Compound  Space group  Case  Method  Remark  CBM depth below vacuum [eV]
(010) Ca5As4P4 surface  C2/m  18.1 Å slab  DFT-r2SCAN  -  2.37
Sb2STe2  -  2D form  DFT-r2SCAN  doubtful  4.53
(001) LaYS3 surface  P21/m  15.6 Å slab  DFT-HSE06  -  4.33
(110) Ag2Sn3Se8 surface  C2/m  13.0 Å slab  r2SCAN+rVV10  -  4.56
(101) Rb2PdI6 surface  I4/m  6.3 Å slab  DFT-HSE06  -  4.86
(100) Cd2HgSSe2 surface  I-4m2  6.4 Å slab  DFT (LDA)  -  4.70
Hf3Zr2S9Te  Cm  2D form, 1L  rVV10  -  5.18
RhClI2  C2/m  2D form, 1L  rVV10  -  4.71